Calculated properties

GGA-PBE run on PtSe2, two-dimensional crystal finished: valence band maximum below the vacuum level = 5.72 eV
PET-OMat-S (machine-learned potential) run on TiSe in Pnma, (100) surface, 9.6 Å film finished: surface energy per unit area = 1.12 J m⁻²
PET-OMat-S (machine-learned potential) run on (010)-oriented orthorhombic W2NbTaSi8 surface in Cmm2, 4.0 Å thin film finished: surface energy per unit area = 2.07 J m⁻²
PET-OMat-S (machine-learned potential) run on trigonal NbTa2C3 in P-3m1, neutral niobium vacancy defect, 24-site supercell, all Δμ = 0 relative to the elemental phases finished: defect formation energy = 3.73 eV